Calculations on Cd2 F1 H3 (space group Pn-3m) with GGA-PBE (remark: doubtful: it includes the strain energy of another functional's geometry) yield a mixing energy relative to CdF<sub>2</sub> and CdH<sub>2</sub> in the Fm-3m structure of -4.709 meV atom⁻¹.
Calculations on Cd2 F3 H1 (space group Pn-3m) with PBE+D3 (remark: doubtful: it includes the strain energy of another functional's geometry) yield a mixing energy relative to CdF<sub>2</sub> and CdH<sub>2</sub> in the Fm-3m structure of -5.923 meV atom⁻¹.